* SrIr₂ (Fd-3m): r2SCAN meta-GGA shear modulus 61 GPa, tensile modulus 162 GPa